Computed values

With r²SCAN, we obtain for a neutral missing W atom (6-fold site) in W₃B₂ (P4/mbm) (30-atom cell) a density of electronic states g(E) within roughly 0.4 eV on either side of the Fermi level of 0.391 states/eV per atom.

Calculations on Au₈Ga₃Sn₂ (C2/m) with r²SCAN+SOC yield a density of electronic states g(E) within roughly 0.4 eV on either side of the Fermi level of 0.298 states/eV per atom.

Calculations on a neutral missing Nb atom in NbCoP (P31m) (27-atom cell) with r²SCAN+rVV10 yield a density of electronic states g(E) within roughly 0.4 eV on either side of the Fermi level of 0.722 states/eV per atom.

With GGA-PBEsol, we obtain for substitutional Ga on the S site (site 2 of 3) in V₅S₈ (C2/m) (3.12% Ga) a density of electronic states g(E) within roughly 0.4 eV on either side of the Fermi level of 0.656 states/eV per atom, a spin polarisation of the electronic states near the Fermi level of 14.71 %, a net spin magnetization integrated over the cell of 5.169 Bohr magnetons and a largest atomic spin magnetic moment of 1.434 Bohr magnetons.

With vdW-DF-cx, we obtain for Sn₃Ge₇Si₂ (P3m1) (remark: doubtful) a density of electronic states g(E) within roughly 0.4 eV on either side of the Fermi level of 0.173 states/eV per atom.

Calculations on a neutral O interstitial in BaLaPd2As2 (P-3m1) (24-atom cell) with HSE yield a density of electronic states g(E) within roughly 0.4 eV on either side of the Fermi level of 0.235 states/eV per atom.

Calculations on substitutional Pt on the Cu site in AuCuSi (F-43m) (1 in 8) with r²SCAN yield a density of electronic states g(E) within roughly 0.4 eV on either side of the Fermi level of 0.359 states/eV per atom.

Calculations on a neutral missing vanadium atom in TiV₂Sb (P4₂/mmc) (32-atom cell) with r²SCAN yield a density of electronic states g(E) within roughly 0.4 eV on either side of the Fermi level of 1.086 states/eV per atom.

Calculations on Sc8C4S2TeSe (Imm2) with HSE yield a density of electronic states g(E) within roughly 0.4 eV on either side of the Fermi level of 0.086 states/eV per atom and a Sc₄C₂SSe–Sc₄C₂STe mixing energy (P-6m2 endmembers as reference) of 13.00 meV/atom.

With AM05, we obtain for LaAuCu₂ (Cmcm) a density of electronic states g(E) within roughly 0.4 eV on either side of the Fermi level of 0.544 states/eV per atom.

With GGA-PBEsol, we obtain for substitutional Cr on the Fe site in FeCo₅ (R32) (1 in 4) (remark: doubtful) a density of electronic states g(E) within roughly 0.4 eV on either side of the Fermi level of 1.157 states/eV per atom, a spin polarisation of the electronic states near the Fermi level of -24.54 %, a net spin magnetization integrated over the cell of 33.41 Bohr magnetons and a largest atomic spin magnetic moment of 2.371 Bohr magnetons.

With r²SCAN, we obtain for neutral interstitial C in Ru₆Pt (C2/m) (35-atom cell) a density of electronic states g(E) within roughly 0.4 eV on either side of the Fermi level of 0.929 states/eV per atom.

Calculations on Nb₂Ni₂GeSi (Pmc2₁) with r²SCAN yield a density of electronic states g(E) within roughly 0.4 eV on either side of the Fermi level of 0.592 states/eV per atom.

Calculations on a neutral La-on-Ru antisite defect in La₂RuAgC (P4/mmm) (30-atom cell) with GGA-PBEsol yield a density of electronic states g(E) within roughly 0.4 eV on either side of the Fermi level of 0.658 states/eV per atom.

Calculations on substitutional Ru on the Fe site (site 2 of 4) in MnFe₄Pt₄Ni (P4mm) (25% Ru) with WC (remark: not the ground state) yield a density of electronic states g(E) within roughly 0.4 eV on either side of the Fermi level of 0.967 states/eV per atom, a spin polarisation of the electronic states near the Fermi level of -31.90 %, a net spin magnetization integrated over the cell of 13.79 Bohr magnetons and a largest atomic spin magnetic moment of 3.498 Bohr magnetons.

Calculations on Mn substituting for Cu in CaNi3CuB (P6/mmm) (1 in 6) with GGA-PBEsol yield a density of electronic states g(E) within roughly 0.4 eV on either side of the Fermi level of 0.397 states/eV per atom, a spin polarisation of the electronic states near the Fermi level of -4.21 %, a net spin magnetization integrated over the cell of 4.072 Bohr magnetons and a largest atomic spin magnetic moment of 3.538 Bohr magnetons.

Calculations on substitutional Pb on the Ti site in TiAl₂ (C2/m) (1 in 18) with GGA-PBEsol (remark: doubtful: it relaxed to a cell whose proportions differ from the given one's by over 8%) yield a density of electronic states g(E) within roughly 0.4 eV on either side of the Fermi level of 0.511 states/eV per atom.

With LDA, we obtain for substitutional Al on the Mg site (next to 3 Ir and 5 Rh) in Mg₄IrRh₃ (R-3m) (1 in 16) a density of electronic states g(E) within roughly 0.4 eV on either side of the Fermi level of 0.776 states/eV per atom.

With r²SCAN-L, we obtain for HfTe₄ (P4/mcc) a density of electronic states g(E) within roughly 0.4 eV on either side of the Fermi level of 0.216 states/eV per atom.

With GGA-PBEsol, we obtain for substitutional Zn on the Ga site in In₃GaP₂Sb₂ (R3m) (1 in 4) a density of electronic states g(E) within roughly 0.4 eV on either side of the Fermi level of 0.126 states/eV per atom.

Calculations on substitutional Lu on the Y site in YFeC (P4₂/mmc) (1 in 8) with TM yield a density of electronic states g(E) within roughly 0.4 eV on either side of the Fermi level of 0.783 states/eV per atom, a spin polarisation of the electronic states near the Fermi level of -23.99 %, a net spin magnetization integrated over the cell of 7.801 Bohr magnetons and a largest atomic spin magnetic moment of 1.211 Bohr magnetons.

With HSE, we obtain for RuRh₄Al₅ (P4/mmm) a density of electronic states g(E) within roughly 0.4 eV on either side of the Fermi level of 0.164 states/eV per atom.

Calculations on LaTi₂Zn₉ (C2/m) with r²SCAN yield a density of electronic states g(E) within roughly 0.4 eV on either side of the Fermi level of 0.397 states/eV per atom, a spin polarisation of the electronic states near the Fermi level of -8.49 % and a largest atomic spin magnetic moment of 1.200 Bohr magnetons.

Calculations on Zr₁₂AlIn₅N₆ (P-62m) with r²SCAN yield a density of electronic states g(E) within roughly 0.4 eV on either side of the Fermi level of 0.384 states/eV per atom and a Zr₂InN–Zr₂AlN mixing energy (P63/mmc endmembers as reference) of 3.286 meV/atom.

Calculations on Ag4Al3 (Fmmm) with GGA-PBEsol yield a density of electronic states g(E) within roughly 0.4 eV on either side of the Fermi level of 0.263 states/eV per atom.

Calculations on Ta substituting for Zr in Zr4NbGa3 (I4/mcm) (6.25% Ta) with r²SCAN+SOC yield a density of electronic states g(E) within roughly 0.4 eV on either side of the Fermi level of 0.878 states/eV per atom.

With HSE, we obtain for Zr2V3Al (R-3m) a density of electronic states g(E) within roughly 0.4 eV on either side of the Fermi level of 1.156 states/eV per atom.

With MS0, we obtain for a neutral missing Ag atom (next to 2 Ag and 10 Au) in Au₁₃Ag₃ (Amm2) (32-atom cell) a density of electronic states g(E) within roughly 0.4 eV on either side of the Fermi level of 0.277 states/eV per atom.

With HSE, we obtain for substitutional Nb on the Zr site (14-fold site) in Zr₆RuBi₂ (P31m) (1 in 18) a density of electronic states g(E) within roughly 0.4 eV on either side of the Fermi level of 0.632 states/eV per atom.

Calculations on Hf₂Al (P6₃/mmc) with r²SCAN-L yield a density of electronic states g(E) within roughly 0.4 eV on either side of the Fermi level of 0.844 states/eV per atom.

Calculations on Mg₂RuCoSb₂ (C2/c) with r²SCAN yield a density of electronic states g(E) within roughly 0.4 eV on either side of the Fermi level of 0.499 states/eV per atom, a spin polarisation of the electronic states near the Fermi level of 2.69 % and a largest atomic spin magnetic moment of 0.916 Bohr magnetons.

With r²SCAN+SOC, we obtain for a neutral H interstitial in NbWMo2 (P4/mmm) (32-atom cell) a density of electronic states g(E) within roughly 0.4 eV on either side of the Fermi level of 0.449 states/eV per atom.